Crystal	Space group	Case	Theory	Result
ScTi2Al5	P4/mmm	-	DFT-r2SCAN	bulk modulus 103 GPa
Dy1 Hg6 (101)	P4/mmm	-	DFT-r2SCAN	surface energy 0.54 J/m2
Al1 As3 Ba3	Cmce	-	DD-r²SCANH with spin-orbit coupling	calculated band gap 1.44 eV
chalcopyrite lithium indium diselenide	-	-	r²SCAN with independent particles and HSE06's gap, where absorption reaches 1 per μm	photon energy at which absorption reaches 1 per μm 2.78 eV
Mn2 O5 V1	Pnma	-	r²SCAN+U	formation energy -2.20 eV/atom
Ag2 Cs1 Nb1 Se4	Ama2	-	DFT-HSE06	calculated least direct gap 2.40 eV
monoclinic Cu2SiS3	Cc	-	an optimally tuned hybrid (PBE-based, with a spin-orbit correction)	calculated excess of the least direct gap over the band gap, by the optimally tuned hybrid 0.00 eV
Ca3 Pb1 Se4 (01-18)	R-3m	-	DFT-r2SCAN	ionization energy 4.74 eV
YbCd	Pm-3m	-	DFT-r2SCAN	formation energy -0.41 eV/atom
Ni3C	R-3c	-	phonons alone in r²SCAN, at 300 K	mean free path of electrons at 300 K 4.3 nm; phonon-limited resistivity at 300 K 28.14 μΩ cm
O5 Sc2 Ti1	Cmc2_1	temperature: 300	Boltzmann equation in the hybrid HSE06	mean lattice thermal conductivity at 300 K by the Boltzmann equation in HSE06 9.12 W/(m K); lattice thermal conductivity in its worst direction at 300 K by the Boltzmann equation in HSE06 8.00 W/(m K); ratio of the best direction's lattice thermal conductivity to the worst's at 300 K by the Boltzmann equation in HSE06 1.23; mean width of the phonons, as a share of their frequency, at 300 K by the Boltzmann equation in HSE06 2.23 %; share of the lattice thermal conductivity that is tunnelling between modes at 300 K by the Boltzmann equation in HSE06 6.99 %
ZrCuSiAs-type LaZnAsO	-	-	DFT-r2SCAN	lattice thermal conductivity in its best direction at 300 K by the Boltzmann equation in r2SCAN 7.67 W/(m K)
B1 La1 O5 Si1	P3_1	-	DFT-r2SCAN	lattice thermal conductivity along a at 300 K by the Boltzmann equation in r2SCAN 3.07 W/(m K); lattice thermal conductivity along b at 300 K by the Boltzmann equation in r2SCAN 3.07 W/(m K); lattice thermal conductivity along c at 300 K by the Boltzmann equation in r2SCAN 5.30 W/(m K); free path beyond which half of the heat is carried at 300 K by the Boltzmann equation in r2SCAN 31.6 nm; mean lattice thermal conductivity with one isotope of each element at 300 K by the Boltzmann equation in r2SCAN 3.84 W/(m K); share of the heat-carrying phonons' scattering that is by four-phonon collisions at 300 K by the Boltzmann equation in r2SCAN 6.6 %
clinopyroxene magnesium metagermanate	C2/c	-	DFT-r2SCAN	lattice thermal conductivity in its best direction at 600 K by the Boltzmann equation in r2SCAN 8.65 W/(m K)
Ga1 O6 Sc3	R-3	-	DFT-r2SCAN	lattice thermal conductivity along a at 300 K by the Boltzmann equation in r2SCAN 13.08 W/(m K); lattice thermal conductivity along b at 300 K by the Boltzmann equation in r2SCAN 13.08 W/(m K); lattice thermal conductivity along c at 300 K by the Boltzmann equation in r2SCAN 12.03 W/(m K); free path beyond which half of the heat is carried at 300 K by the Boltzmann equation in r2SCAN 63.3 nm; mean lattice thermal conductivity with one isotope of each element at 300 K by the Boltzmann equation in r2SCAN 12.76 W/(m K); share of the heat-carrying phonons' scattering that is by four-phonon collisions at 300 K by the Boltzmann equation in r2SCAN 2.5 %
ordered Mg0.5Cd0.5Se	P-4m2	-	r²SCAN+rVV10	shear modulus 16 GPa; Young's modulus 43 GPa